Simulation summary

Task: estimate the PBEsol result for ZrTiBa2O6 [No. 123] (external pressure of 4.5 GPa).
Answer: relative change in volume ΔV/V0 -2.486 %

Q: What does PBEsol give for Fe2AsBr [P-6m2] (at 5 GPa)?
A: The relative change in volume ΔV/V0 is -6.792 %.